Task: estimate the PET-OMAD-S (machine-learned potential) result for Pb6S5 in C2/m (+1% biaxial strain in the (001) plane).
Answer: volume 26.9 Å³ per atom

Q: What does optB88-vdW give for the scandium zirconium tin nitride ScZrSnN in P6_3mc, no. 186 (with the lattice vectors of ScTiSnN)?
A: The density of states within about 0.2 eV of the Fermi level is 0.366 states/eV per atom.